Calculated properties

Ge16 Hf15 Os1 in Cm by PBEsol → total magnetic moment per atom 0.0 μ_B/atom
Nb1 O6 Sr2 Y1 in P2₁/c by HSE06 → total magnetic moment per atom 0.0 μ_B/atom
monazite-type BiPO₄ in P2₁/c by r²SCAN → total magnetic moment per atom 0.0 μ_B/atom
Al6 Cu4 La1 in Pbam by r²SCAN → total magnetic moment per atom 0.0 μ_B/atom
Hg1 Se2 Te1 in C2/m by r²SCAN+rVV10 → total magnetic moment per atom 0.0 μ_B/atom
RuPt3 in P4/nmm by r²SCAN → total magnetic moment per atom 0.0 μ_B/atom
As7 Cu20 O40 S1 in P1 by r²SCAN+U (remark: the magnetic order is undecided) → total magnetic moment per atom 0.0 μ_B/atom
Cl8 In2 Mn3 in R3̄m by r²SCAN+U+rVV10 → total magnetic moment per atom 0.0 μ_B/atom
As2 Cu1 O6 in C2/m by r²SCAN → total magnetic moment per atom 0.0 μ_B/atom
C15 PrPt₂ by r²SCAN (remark: 4f moments left out) → total magnetic moment per atom 0.0 μ_B/atom
Bi3 O12 Sb1 W2 in P1 by r²SCAN+rVV10 → total magnetic moment per atom 0.0 μ_B/atom
Y5SnTe5 in C2/m by r²SCAN+rVV10 → total magnetic moment per atom 0.0 μ_B/atom
K4 Te4 Zr1 in P4₂/nmc by r²SCAN+rVV10 → total magnetic moment per atom 0.0 μ_B/atom
TiMo5 in C2/m by r²SCAN → total magnetic moment per atom 0.0 μ_B/atom
As2 Ge2 Zr5 in Cmce by r²SCAN → total magnetic moment per atom 0.0 μ_B/atom
Fe1 K2 Na1 O3 in Cmme by r²SCAN → total magnetic moment per atom 0.0 μ_B/atom
Ag1 Al2 Na1 Se4 in I4̄ by r²SCAN → total magnetic moment per atom 0.0 μ_B/atom
Ni4 Pd1 in Immm by r²SCAN → total magnetic moment per atom 0.7 μ_B/atom
B3 Fe1 Mn1 in Cmcm by r²SCAN → total magnetic moment per atom 0.0 μ_B/atom
double perovskite Sr₂CeIrO₆ by r²SCANh → total magnetic moment per atom 0.1 μ_B/atom
FeHfI6 in P-31c by r²SCAN+rVV10 (remark: the magnetic order is undecided) → total magnetic moment per atom 0.0 μ_B/atom
Fe1 H10 N4 O8 S2 in P1̄ by r²SCAN+rVV10 → total magnetic moment per atom 0.0 μ_B/atom
Al31 As24 Mo1 Sb8 in Cm by r²SCAN+rVV10 → total magnetic moment per atom 0.0 μ_B/atom
Li2Ni2C in P4/mmm by r²SCAN+rVV10 → total magnetic moment per atom 0.2 μ_B/atom
In12 La4 Pd1 in Im3̄m by r²SCAN → total magnetic moment per atom 0.0 μ_B/atom
Gd7 Nb8 O32 Y1 in C2 by r²SCAN (remark: the magnetic order is undecided) → total magnetic moment per atom 0.1 μ_B/atom
F5 Na2 Pd1 in P2₁/c by r²SCAN+rVV10 → total magnetic moment per atom 0.0 μ_B/atom
B1 Ga1 Ta2 in P6₃/mmc by r²SCAN → total magnetic moment per atom 0.0 μ_B/atom
Al1 Na1 Te2 in I4̄2d by HSE06 → total magnetic moment per atom 0.0 μ_B/atom
Ga1 In2 Sc3 in P4/mmm by r²SCAN (remark: the magnetic order is undecided) → total magnetic moment per atom 0.0 μ_B/atom
Ir1 O12 Sb6 in R3̄ by r²SCAN → total magnetic moment per atom 0.0 μ_B/atom
Al1 Bi2 In1 in P4̄m2 by r²SCAN+rVV10 → total magnetic moment per atom 0.0 μ_B/atom